Crystal & Symmetry & Case & Method & Remark & Surface energy [J/m2] \\
\hline
Ba$_4$I$_4$Po (110) surface & C2/m & t$_{film}$ = 9.2 Å & DFT (PBEsol) & - & 0.42 \\
Mo$_3$Nb$_2$Ti (110) surface & P4/mmm & t$_{film}$ = 9.0 Å & r²SCAN+SOC & doubtful: it includes the strain energy of another functional's geometry & 2.51 \\
GdKO$_3$Pd (100) surface & C2/m & t$_{film}$ = 6.3 Å & r2SCAN meta-GGA & doubtful: it includes the strain energy of another functional's geometry & 0.74 \\
CrRh2 & P-62m & (10-10) surface, 12.2 Å film & MACE-MPA-0 (machine-learned potential) & - & 2.14 \\
Au$_5$Ca$_6$Pd (010) surface & Cmmm & t$_{film}$ = 7.5 Å & HISS & doubtful: it includes the strain energy of another functional's geometry & 0.62 \\
C$_4$MoTa$_4$ (100) surface & I4/m & t$_{film}$ = 3.5 Å & r2SCAN meta-GGA & - & 2.95 \\
Pb5Se2Te3 & Immm & (100) surface, 4.4 Å film & WC & doubtful: it includes the strain energy of another functional's geometry & 0.29 \\
Al$_2$LaMgPt$_4$ (11$\bar{2}$0) surface & R$\bar{3}$m & t$_{film}$ = 4.3 Å & HSE06 hybrid DFT & doubtful: it includes the strain energy of another functional's geometry & 1.34 \\
Al$_3$PdTa$_2$ (10$\bar{1}$0) surface & P6$_3$/mmc & t$_{film}$ = 13.4 Å & r2SCAN meta-GGA & - & 2.27 \\
Ga$_4$PtRu$_3$ (10$\bar{1}$0) surface & R$\bar{3}$m & t$_{film}$ = 4.9 Å & HSE06 hybrid DFT & doubtful: it includes the strain energy of another functional's geometry & 2.27 \\
C$_4$Ta$_3$Ti (100) surface & I4/mmm & t$_{film}$ = 6.6 Å & PET-OMAD-S (machine-learned potential) & - & 1.77 \\
RuVW (100) surface & P4/nmm & t$_{film}$ = 6.1 Å & PET-OMat-S (machine-learned potential) & - & 2.91 \\
AuHfTa (100) surface & P4/nmm & t$_{film}$ = 8.6 Å & PET-OMAD-S (machine-learned potential) & - & 2.20 \\
Nb$_5$Ru$_3$ (110) surface & P4/mmm & t$_{film}$ = 4.5 Å & r²SCAN+SOC & doubtful: it includes the strain energy of another functional's geometry & 2.27 \\
Cs$_2$NaO$_4$V (010) surface & P2$_1$/m & t$_{film}$ = 9.2 Å & PET-OMAD-S (machine-learned potential) & - & 0.36 \\
Mo$_2$Zn (10$\bar{1}$0) surface & P$\bar{3}$m1 & t$_{film}$ = 11.5 Å & r2SCAN meta-GGA & - & 3.15 \\
BCa$_2$FN$_2$ (001) surface & Pnma & t$_{film}$ = 9.9 Å & WC & doubtful: it includes the strain energy of another functional's geometry & 0.89 \\
Au$_3$Cu$_2$In$_3$Pd (10$\bar{1}$0) surface & P$\bar{6}$2m & t$_{film}$ = 19.8 Å & vdW-DF3-opt1 & doubtful: it includes the strain energy of another functional's geometry & 1.13 \\
Nb$_6$PtV (100) surface & I4/mmm & t$_{film}$ = 6.8 Å & HSE06 hybrid DFT & doubtful: it includes the strain energy of another functional's geometry & 2.48 \\
Al$_5$W$_2$ (100) surface & P4/mbm & t$_{film}$ = 4.6 Å & WC & doubtful: it includes the strain energy of another functional's geometry & 2.09 \\
Cd$_3$Cl$_2$O$_2$ (010) surface & P2$_1$/c & t$_{film}$ = 10.1 Å & HSE06 hybrid DFT & - & 0.52 \\
Cd$_2$S$_2$TeZn (11$\bar{2}$0) surface & P3m1 & t$_{film}$ = 4.1 Å & PET-OMAD-S+D3(BJ) (machine-learned potential) & - & 0.42 \\
LaPt$_2$TiZn (100) surface & I$\bar{4}$m2 & t$_{film}$ = 8.1 Å & MACE-MPA-0 (machine-learned potential) & - & 1.22 \\
Br$_3$CsSr (11$\bar{2}$0) surface & R3c & t$_{film}$ = 12.5 Å & PBEsol+D3(BJ) & doubtful: it includes the strain energy of another functional's geometry & 0.35 \\
AlAuS$_2$ (001) surface & C2/c & t$_{film}$ = 8.8 Å & r²SCAN+SOC & - & 0.37 \\
AgCuScY (110) surface & P4mm & t$_{film}$ = 7.2 Å & r²SCAN+SOC & doubtful: it includes the strain energy of another functional's geometry & 1.19 \\
LaYCo2 & Amm2 & (010) surface, 4.0 Å film & optB86b-vdW & doubtful: it includes the strain energy of another functional's geometry & 1.34 \\
Co2Ge & P4/nmm & (001) surface, 5.8 Å film & r2SCAN meta-GGA & - & 1.16 \\
MoSi3C4 & Cm & (010) surface, 7.7 Å film & DFT-LDA & doubtful: it includes the strain energy of another functional's geometry & 2.35 \\
Ge3SSeTe & Cm & (010) surface, 4.0 Å film & DFT-LDA & doubtful: it includes the strain energy of another functional's geometry & 0.36 \\
FeHf$_4$ (100) surface & I4/m & t$_{film}$ = 11.5 Å & DFT (PBEsol) & - & 2.08 \\
FeZn$_4$Zr$_5$ (110) surface & P4/mmm & t$_{film}$ = 9.2 Å & PET-OMat-S (machine-learned potential) & - & 1.52 \\